Calculated properties

| crystal | symmetry | case | functional | calculated widest gap near the Fermi level [eV] | calculated gap between filled and empty levels [eV] |
|---|---|---|---|---|---|
| H4FeNBr3 | P63 | C_N, 1 in 4 | DFT (r2SCAN) | 0.201 | 0.068 |